First-principles data

Formula & Symmetry & System & Method & Remark & Result \\
\hline
La2NiPtGe4 & C2/m, #12 & SL with (m, n) = (2, 2) & PBEsol & - & density of states within about 0.4 eV of the Fermi level 0.430 states/eV per atom \\
In2Se2TeS & C2/m, #12 & SL with (m, n) = (2, 2) & PET-MAD-S 1.6 (machine-learned potential) & - & shear modulus (Hill average) 16.40 GPa; Young's modulus (Hill average) 41.97 GPa; Poisson's ratio (Hill average) 0.280; longitudinal speed of sound in a polycrystal 3.084 km/s; transverse speed of sound in a polycrystal 1.705 km/s; elastic Debye temperature 188.9 K \\
Ti4Sn2CP & P-3m1, #164 & SL with (m, n) = (1, 1) & PET-OMat-S (machine-learned potential) & - & shear modulus (Hill average) 69.12 GPa; Young's modulus (Hill average) 173.9 GPa; highest zone-centre vibration of the computed cell 554.7 cm⁻¹; Poisson's ratio (Hill average) 0.258; longitudinal speed of sound in a polycrystal 5.978 km/s; transverse speed of sound in a polycrystal 3.416 km/s \\
TaNb2WGa2 & P4mm, #99 & SL with (m, n) = (1, 1) & PBEsol+SOC & - & density of states within about 0.4 eV of the Fermi level 0.693 states/eV per atom \\
NbVReMoB4 & Cm & 1 + 1 superlattice & PET-OMAD-S (machine-learned potential) & - & elastic Debye temperature 646.2 K \\
ErHCl & - & sheet, two layers, turned 180°, Cl over Cl & r2SCAN+D3(BJ) & doubtful & work function 4.02 eV \\
NbCuNi & Imma & 1 + 1 superlattice & PBEsol & - & calculated band gap 0.00 eV \\
Ti2TaNbC3 & P21/m & 2 + 2 superlattice & PET-OMAD-S (machine-learned potential) & - & bulk modulus 218 GPa \\